First-principles data

1. CoP3O9 (P-1): r²SCAN+U V/N 13.0 Å³/atom
2. Ag5MnCl8 (I-4): r²SCAN+U+rVV10 V/N 21.9 Å³/atom
3. KCe(CO3)(PO4) (P2_1): DFT (r2SCAN) V/N 14.4 Å³/atom
4. NiRh4Ir5 (P4/mmm): DFT (r2SCAN) V/N 13.6 Å³/atom
5. Sr2Rh4GaSn3 (P-4m2): DFT (r2SCAN) V/N 21.4 Å³/atom
6. CaSbF5 (C2/c): DFT (r2SCAN) V/N 17.8 Å³/atom
7. BaCrO3 (C222_1): r²SCAN+U V/N 12.8 Å³/atom
8. Rb6PaO6 (R-3): DFT (r2SCAN) V/N 22.1 Å³/atom
9. Rb2UI6 (P2_1/c): r²SCAN+U V/N 47.9 Å³/atom
10. LiCu2AsS4 (I-42m): DFT (r2SCAN) V/N 18.8 Å³/atom
11. Sr6IrBi2 (P-62m): r²SCAN+rVV10 V/N 35.3 Å³/atom
12. V4Ga2C (Fd-3m): DFT (r2SCAN) V/N 12.4 Å³/atom